[r2SCAN meta-GGA] a regular As-As bond with added 2 H near the interface of Al2O3 on As-terminated In0.5Ga0.5As(001), 1.2 Å into the In0.5Ga0.5As from interface 1, the upper As-terminated (001) face of In0.5Ga0.5As against Al2O3 (remark: one site in one model; shallow levels aren't counted; includes a wider rearrangement of the stack): stable charge with the Fermi level at the VBM of In0.5Ga0.5As = 2 e, stable charge with the Fermi level at the CBM of In0.5Ga0.5As = 0.00 e